Computed values

Formula & Symmetry & Theory & Remark & Formation energy [eV per atom] \\
\hline
Ru$_{12}$W & Im$\bar{3}$ & PBEsol & - & 0.28 \\
ReWMoTaSe$_8$ & Pmm2 & MS-B86bl & doubtful: it includes the strain energy of another functional's geometry & -0.45 \\
Al$_5$Co$_4$Ta & P4/mmm & LDA & doubtful: it includes the strain energy of another functional's geometry & -0.59 \\
Sr5Au4Ge & P4/mmm & r2SCAN+SOC & doubtful: it includes the strain energy of another functional's geometry & -0.72 \\
Na5AuBr2Cl2 & C2/m & r²SCAN & - & -1.61 \\
AuCuNi3Sn2 & Cm & N12 & doubtful: it includes the strain energy of another functional's geometry & -0.09 \\
UBC & Cmcm & HSE06 & doubtful: it includes the strain energy of another functional's geometry & -0.57 \\
Cu3AgZn2Sn2S8 & P1 & r2SCAN+SOC & - & -0.52 \\
RuCa$_2$Si$_2$ & C2/m & HSE06 & doubtful: it includes the strain energy of another functional's geometry & -0.60 \\
Mg2LaPrPt2In6 & Pmm2 & r²SCAN & doubtful: it includes the strain energy of another functional's geometry & -0.74 \\
PtCs$_4$O$_4$ & C2/m & MACE-MPA-0 (machine-learned potential) & - & -1.19 \\
CuZrGe & I4/mmm & SCAN+rVV10 & doubtful: it includes the strain energy of another functional's geometry & -0.71 \\
Sn5Si4Ge & Cm & AM05 & doubtful: it includes the strain energy of another functional's geometry & 0.13 \\
MoWGe$_2$Si$_2$ & P4/mmm & PBEsol & - & -0.32 \\
ZrYSe$_3$ & P2$_1$/m & HSE06 & doubtful: it includes the strain energy of another functional's geometry & -1.75 \\
Ti2MoGe6 & C222 & r²SCAN & - & -0.30 \\